Calculated properties

compound, space group, method, energy relative to the Pbca phase [meV per atom]
HfO2, "Pca2_1, no. 29", DFT-PBEsol, 12.46